crystal, symmetry, functional, result
OsPTe, P21/c, HSE06, calculated direct band gap 2.37 eV; calculated fundamental gap including spin–orbit effects 1.86 eV
Tm2YSiO5N, Cmc21, r2SCAN, density 7.27 g cm⁻³; energy relative to competing phases 39 meV/atom